Computed values

When diffusion of the pair of substitutional Ru and a vacancy on Ti sites along the (011) twin boundary in C54 TiSi2 (with a the shortest axis and c the longest) is calculated with DFT (PBEsol) (remark: not checked against measurements; a path might leave an antisite behind), the migration activation energy E_a,m parallel to [100] is 4.42 eV, the minimum migration barrier over directions, relative to the bulk value is 0.00 eV and the migration barrier in the easiest direction minus the bulk's, plus the segregation energy is -0.28 eV.
When an O atom (bonded to 3 Ga and 1 Zn; to 2 Ga and 1 Zn without the defect; 2.74 Å from the defect) at an O vacancy holding one H (charge +1; as H on metal; the missing O was bonded to 3 Ga; nearest metals Ga at 1.6 Å, Ga at 1.9 Å, Ga at 3.0 Å, Ga at 3.2 Å and Ga at 3.6 Å) in amorphous Ga-Zn-O with Ga:Zn = 5:1 is calculated with DFT (r2SCAN) (remark: such values missed their lab check; a learned potential made the glass; includes a lasting rearrangement of the glass), the nuclear quadrupole coupling constant C_Q of ¹⁷O is 1.94 MHz and the asymmetry parameter of the nuclear quadrupole interaction is 0.86.
When CH3COOH(ads) on clean Cu(110) (coverage 0.93 per nm², intact) is calculated with r2SCAN+rVV10, the deformation energy of the surface is 0.03 eV, the E_def(adsorbate) is 0.08 eV, the adsorbate-slab interaction energy, excluding deformation energies is -1.04 eV and the nonlocal dispersion contribution to the adsorption energy is -0.25 eV.
When Al on C's site next to B on C's site in C (Fd-3m) (charge -1, C3v symmetry) is calculated with RPBE at r2SCAN's lattice, the average distance between the defect B atom and 3 neighboring C atoms is 1.531 Å.
When nickel disilicide (Fm-3m, #225) (fluorite-type structure, in shear on (111) along [11-2], other stresses relaxed) is calculated with DFT (PBEsol) (remark: the same calculation in r2SCAN missed its lab check), the ideal shear strength τ_max (first peak of true stress vs. strain) is 14.1 GPa.
When a surface Mo atom (bonded to H and 10 Mo, and to C of the adsorbate; level with the adsorbate-free surface's top heavy atom; one of 3 alike) beside intact adsorbed Hf(MeCp)2Me(OMe) on clean Mo(110) surface (coverage 0.65 per nm²) is calculated with PBEsol ΔSCF on r2SCAN+rVV10 geometries (remark: its lab check passed, but had no case like this; partly dissociated, with a bond stretched by over 18%; at best metastable, as a reacted form is lower), the E_B(Mo 3d5/2) (E_F = 0, calibrated to one experimental line) is 227.66 eV and the molybdenum 3d5/2 core-electron binding energy shift (ΔCEBE) from the same level in the substrate is -0.23 eV.
When Y on the Ge site in alpha-quartz germanium dioxide (P3121, #152) (net spin 2 μB at charge +1 and 1 μB at charge 0) is calculated with HISS (remark: it has rearranged away from the named sites; the same atoms are lower as another defect; the spin is unsure; a real capture probably passes through an excited state; one vibration describes it poorly; from an extrapolated curve; such barriers missed their lab check, and real ones can be far lower), the classical barrier for hole capture at charge state 0 (configuration-coordinate diagram) is 0.04 eV.
When the reaction Si-O + H2S → Si-SH + H-O of one molecule with one Si-O bond in Si36F8O68 model of FSG (SiOF) containing 7 atom % F (at one 1.61 Å bond picked as typical, with the attacked Si bonded to 4 O, and the leaving O to 2 Si at an angle of 168° to the bond) is calculated with r2SCAN+rVV10 (remark: barely checked against measurements; the glass is a bond-switching model; probably about 0.2 eV too low, to judge by coupled cluster on molecules), the transition-state energy relative to the gas-phase molecule and pristine glass is 2.11 eV and the reaction barrier measured from the molecule's most stable state beside the bond is 1.99 eV.
When an As dangling bond (backed by one Al, one Ga and one In) with O in place of the As (charge 0; 0.7 Å into the In0.5Ga0.5As from the interface; nearest its centre are O at 0.0 Å, Al at 1.7 Å and Ga at 1.8 Å) in a stack of Al2O3 film on the As-terminated In0.5Ga0.5As(001) substrate is calculated with PBEsol on HSE06 geometries (remark: atoms' shifts narrowly missed their lab check; one small model of the interface; the alloy is an ordered stand-in), the initial-state As 3d XPS shift produced by the defect at a single atomic site 3.4 Å from its center is -0.01 eV, the initial-state As 3d XPS shift produced by the defect at a single atomic site 3.5 Å from its center is -0.13 eV, the initial-state In 3d XPS shift produced by the defect at a single atomic site 3.7 Å from its center is 0.39 eV, the average initial-state As 3d BE shift due to the defect for 2 atoms 3.7 Å from its center is 0.00 eV, the initial-state Al 2p XPS shift produced by the defect at a single atomic site 3.7 Å from its center is -0.14 eV and the initial-state Al 2p XPS shift produced by the defect at a single atomic site 3.8 Å from its center is -0.03 eV.
When Tc on the Si site in 4H-silicon carbide (4H polytype, charge +1, spin 1, on the quasi-cubic site of Si, about C3v symmetry, nucleus: C with 4 Si at 1.87 to 1.89 Å, 4.38 Å from the atom with the most spin, mean of 6 alike) is calculated with hybrid DFT (HSE06), the isotropic ¹³C hyperfine coupling constant is 1.01 MHz, the dipolar part of the ¹³C hyperfine interaction, (A∥ − A_iso)/2 is 0.36 MHz, the Voronoi atomic spin population ρ is 0.004 electrons and the local p-channel spin population (PAW-sphere projection) is 0.002 electrons.
We ran PBE0-D3(BJ)/SMD//B3LYP-D4 on NH4⁺-assisted Ta–O cleavage by aqueous HF2⁻ in the TaO(OH)2-OTaO(OH)2 model of Ta2O5 (3 further explicit waters, etchant at 1 mol/L, its parts already together, a path on which the metal first binds the new group) (remark: this method missed its lab check; in ωB97M-V/SMD it lies below a neighboring minimum, so is no barrier from that side; includes the metal's uptake of water; the metal may hold too few waters; forms with a further bridge, which can be much lower, were left out) and found that its G_rel of the Ta–F bond-forming, H-transfer transition state TS1 (25 °C, zero at separated reactants) is -52.7 kJ mol⁻¹.
When cation-deficient wurtzite ZnO with 4.17% of cation sites vacant to compensate Ce on 4.17% of cation sites (stress-free, one quasi-random Zn44Ce2O48 cell) is calculated with r2SCAN+rVV10 (remark: this method missed its lab check), the optical dielectric constant normal to the c-axis is 4.40 and the high-frequency dielectric constant parallel to the c axis is 4.53.
When a self-standing CeO2(100) film of 6 cationic layers derived from the bulk Fm-3m fluorite structure (with 1 HCl taken up on each face per 29 Å² cell) is calculated with HSE06 on r2SCAN+rVV10 geometries (remark: not checked against measurements; sensitive to the arrangement of H; the k-mesh can miss a band edge), the ionization energy averaged over both surfaces is 8.49 eV, the χ (mean of both faces) is 5.41 eV and the calculated band gap (counting any surface states) is 3.1 eV.
When a surface Ir atom (bonded to H and 9 Ir; 1.2 Å below the adsorbate-free surface's top heavy atom) beside intact adsorbed AlH3(NMe3) on 0.25 ML O(fcc)/Ir(111)-(2×2) (coverage 0.98 per nm²) is calculated with r2SCAN+rVV10 (remark: at best metastable, as a reacted form is lower), the d(Ir–H) is 2.02 Å, the d_min(Ir–Ir) is 2.70 Å and the maximum bond distance r_max(Ir–Ir) is 2.72 Å.
When a B atom (in BH4; bonded to 4 H, and to Hf of the surface) of reacted B2H6 (split into BH2 (on Hf and O) and BH4 (on Hf)) on bare monoclinic HfO2(001) (coverage 0.95 per nm²) is calculated with PBEsol ΔSCF on r2SCAN+rVV10 geometries (remark: not checked against measurements; the surface is metastable, as it has a lower form; other products may be lower), the B 1s XPS chemical shift referenced to the B atom bonded to B and 4 H in the free B2H6 molecule is -2.58 eV.
We ran rev-vdW-DF2 on the reaction SiCl4* → SiCl3* + Cl* on Si-terminated tetragonal WSi2(112) precovered with 7.2 N per nm² (1.24 nm² cell) (remark: this method missed its lab check on clean surfaces' barriers; the barrier may be too high, as the path starts above the reactants' lowest state; the saddle has no imaginary mode on a rigid slab; the surface itself rearranges; the layer rearranges into a higher form than its reference, and a lower one may exist) and found that its apparent activation energy relative to the gas-phase reactant is 0.82 eV.